First-principles data

With r2SCAN + spin-orbit coupling, we obtain for α-N<sub>2</sub>SZr<sub>2</sub> (remark: The undoped crystal's own electrons and holes change the coefficient by 10 μV/K or more up to 10¹⁸ per cm³ at 900 K, and the second set's often at heavier doping and lower temperature too. Those values hang on the gap, and on giving electrons and holes the same relaxation time. r2SCAN usually makes a gap too narrow. HSE06 gives these bands a gap of 1.42 eV) a 600 K conductivity-to-relaxation-time ratio (undoped) of 0.00071 ×10¹⁸ per Ω m s and a 900 K conductivity-to-relaxation-time ratio (undoped) of 0.023 ×10¹⁸ per Ω m s. With HSE06 + spin-orbit coupling, we obtain for La3TiAs5 in P63/mcm a 300 K conductivity-to-relaxation-time ratio (undoped) of 230 ×10¹⁸ per Ω m s, a 600 K conductivity-to-relaxation-time ratio (undoped) of 230 ×10¹⁸ per Ω m s and a 900 K conductivity-to-relaxation-time ratio (undoped) of 230 ×10¹⁸ per Ω m s. Calculations on Au<sub>3</sub>NbTe<sub>4</sub> (gold niobium telluride) in P-43m, no. 215 with r2SCAN + spin-orbit coupling (remark: The undoped crystal's own electrons and holes change the coefficient by 10 μV/K or more up to 10¹⁸ per cm³ at 900 K, and the second set's often at heavier doping and lower temperature too. Those values hang on the gap, and on giving electrons and holes the same relaxation time. r2SCAN usually makes a gap too narrow. HSE06 gives these bands a gap of 1.46 eV) yield a 600 K conductivity-to-relaxation-time ratio (undoped) of 0.00033 ×10¹⁸ per Ω m s and a 900 K conductivity-to-relaxation-time ratio (undoped) of 0.020 ×10¹⁸ per Ω m s. Calculations on RuBi<sub>4</sub>I<sub>2</sub> (ruthenium bismuth iodide) in I4/m, no. 87 with HSE06 + spin-orbit coupling yield a 600 K conductivity-to-relaxation-time ratio (undoped) of 0.0038 ×10¹⁸ per Ω m s and a 900 K conductivity-to-relaxation-time ratio (undoped) of 0.090 ×10¹⁸ per Ω m s.